compound; symmetry; system; method; remark; result; observed
monoclinic SeBr3; No. 8; -; PET-OMAD-S+D3(BJ) (machine-learned potential); -; formation energy -0.39 eV per atom; -
orthorhombic CuAgC4N6; No. 38; (001) in-plane biaxial strain of +2%; PET-OMat-S (machine-learned potential); doubtful: it relaxed to a cell whose proportions differ from the given one's by over 8%; volume 18.4 Å³ per atom; -
orthorhombic Ca4Mn3Zn; No. 25; -; AM05; -; "density of states within about 0.2 eV of the Fermi level 1.005 states/eV per atom; spin polarisation near the Fermi level -47.04 %; largest spin moment on one atom 3.730 μB"; -
cubic Ba2CrNbO6; No. 225; -; r2SCAN+rVV10; "not the ground state; doubtful: it includes the strain energy of another functional's geometry"; formation energy -3.16 eV per atom; -
tetragonal Ru2NiCuAl2; No. 99; at a pressure of 20 GPa; PET-OMAD-S (machine-learned potential); -; volume 11.5 Å³ per atom; -
tetragonal AgGaTe2; No. 115; -; r2SCAN meta-GGA; doubtful: the gap is so narrow that the bands may be crossed or inverted; calculated smallest direct gap 0.050 eV; AgGaTe2 (chalcopyrite, I-42d): band gap = 1.32 eV (direct)
monoclinic Hf2Nb2C3; No. 12; -; GGA-PBEsol; -; formation energy -0.82 eV per atom; -
cubic EuMg2La; No. 225; -; GGA-PBEsol; -; volume 30.1 Å³ per atom; -
Au2CdGeS4; Pmn21; -; PBE0; -; "reflectance at 589 nm 19.63 %; refractive index at 589 nm 2.591; refractive index at 193 nm 2.518; extinction coefficient at 193 nm 1.693"; -
Pd2Pt2Al; I4/mmm; -; sX-LDA; -; calculated band gap 0.00 eV; -
UCo5Si3; P4/mmm; +0.75% biaxial strain in the (001) plane; GGA-PBEsol; -; magnetic moment 0.60 μB per atom; -
orthorhombic Li8SnGeO8; No. 38; -; GGA-PBEsol; -; electron effective mass 0.58 electron masses; -
In3Al3P2As4; P3m1; -0.75% biaxial strain in the (0001) plane; r2SCAN meta-GGA; -; volume 24.4 Å³ per atom; -
hexagonal Pd3C; No. 182; -; rSCAN; -; formation energy 0.16 eV per atom; -
orthorhombic PtZn7Cd; No. 42; -; GGA-PBEsol; -; density of states within about 0.2 eV of the Fermi level 0.259 states/eV per atom; -
rhombohedral Al4P3As; No. 160; -; HSE06 hybrid DFT; -; "calculated smallest direct gap 3.014 eV; hole mass (harmonic mean over directions) 0.349 m_e"; -
trigonal Zr2PtS6; No. 164; -; revTPSS; -; electron effective mass 0.60 electron masses; -
cubic LiHfPtGa; No. 216; -; MACE-MPA-0 (machine-learned potential); -; "longitudinal speed of sound in a polycrystal 4.543 km/s; transverse speed of sound in a polycrystal 2.269 km/s; elastic Debye temperature 304.2 K"; -
monoclinic C8H8N4O2; No. 14; at a pressure of 1.5 GPa; DD-RSH-CAM; -; calculated band gap 7.28 eV; -
orthorhombic ZrNiGe; No. 62; +3% [100] uniaxial strain; r2SCAN meta-GGA; -; "density of states within about 0.4 eV of the Fermi level 0.417 states/eV per atom; energy relative to the unstrained cell 8.721 meV/atom; uniaxial stress, positive in tension 6.037 GPa"; -
tetragonal Cu2MnHfS4; No. 121; (010) in-plane biaxial strain of +1%; GGA-PBEsol; doubtful; hole mass (harmonic mean over directions) 1.144 m_e; -
monoclinic IrCo2PdGa4; No. 12; ordered R-3m structure; PBEsol+DMFT; -; "largest lasting moment of a d shell in the paramagnet 0.551 μB; largest instantaneous moment of a d shell 1.453 μB; mass enhancement of the quasiparticles 1.804"; -
cubic ZrRhCuIn; No. 216; -; r2SCAN meta-GGA; -; volume 16.8 Å³ per atom; -
tetragonal Mo3Co4Ni5; No. 123; -0.75% [110] uniaxial strain; r2SCAN meta-GGA; -; "density of states within about 0.4 eV of the Fermi level 1.264 states/eV per atom; energy relative to the unstrained cell 0.593 meV/atom; uniaxial stress, positive in tension -2.213 GPa"; -